| Formula | Space group | Theory | Width of hyperbolic range [eV] | Mean interband ε2 from 800 to 2500 nm |
|---|---|---|---|---|
| Ta-Mo-Rh compound Ta₅Mo₄Rh | P4/mmm | r²SCAN | 0.00 | 58 |
| Pd-In-Al compound Pd₂InAl | P2₁ | r²SCAN | 0.00 | 34 |
| Sc-Ti compound Sc₈Ti | I4/mmm | r²SCAN | 0.00 | 33 |
| Ba-Cu-Zn compound BaCuZn | P-6m2 | r²SCAN | 0.00 | 30 |